Computed values

tetragonal Cr1 O6 Sn2 [No. 136]
functional: PBEsol+DMFT
computed band gap: 0.00 eV

orthorhombic Au1 Ca1 Ga1 [No. 62]
functional: HSE06 hybrid DFT
computed band gap: 0.00 eV